Computed values

According to r2SCAN-L, tetragonal Cr$_{3}$Pt$_{4}$ intermetallic (#139) has a V/N of 13.9 Å³ per atom.